First-principles data

We ran DFT-r2SCAN on SnPb3Se4 (Pm-3m) (remark: doubtful: it includes the strain energy of another functional's geometry) and found that its mixing energy relative to PbSe and SnSe in the Fm-3m structure is 5.908 meV atom⁻¹.
We ran PET-OMAD-S (machine-learned potential) on Sn3PbSe4 (Pm-3m) and found that its mixing energy relative to PbSe and SnSe in the Fm-3m structure is 3.383 meV atom⁻¹.